Calculated properties

Task: estimate the DFT (PBEsol) result for a substitutional bismuth impurity at the zinc site (site 1 of 2) in monoclinic zinc diphosphide (substituted fraction x = 1/16).
Answer: ΔE_sub 3.21 eV